crystal	symmetry	method	result
Ca2YMg2	Cmmm	r²SCAN	V$_{zz}$(Mg) 0.24 ×10²¹ V/m²; asymmetry parameter η of the Mg EFG tensor 0.32; Mg quadrupolar coupling constant C$_Q$ (absolute value) 1.16 MHz; position of the highest-frequency peak in the magnesium NQR spectrum 0.341 MHz
FeNiGe4	I4/mcm	r²SCAN	reflection dip wavelength λ$_{dip}$ 470 nm; reflectance at the local minimum of the reflection spectrum 53 %
Li$_2$Ca$_2$P$_6$O$_{18}$·8H$_2$O	P$\bar{1}$	r2SCAN+SOC	valence-band spin splitting 0.00 meV; coefficient α of the SOC-induced valence-band spin splitting 0.00 eV Å; conduction-band spin splitting Δ$_c$ 0.00 meV; CB spin-splitting coefficient α 0.00 eV Å
YbCoGe2	Cmcm	r²SCAN	shear modulus 33.4 GPa; Young's modulus 90.3 GPa; Poisson's ratio σ 0.35; density 8.94 g/cc; bulk modulus −V(∂P/∂V) 98.9 GPa; universal elastic anisotropy index 0.70